r²SCAN gives monoclinic Ba3H2As4O14 (C2/c, #15) an electron mass (at 4° from [101]) of 0.50 m_e, an electron mass (along b) of 0.53 m_e and an electron mass (at 6° from [10−1]) of 0.55 m_e.
r²SCAN predicts that tetragonal Ca2CuAu3Ga4 (P-4m2, #115) has an energy of formation of -0.54 eV per atom.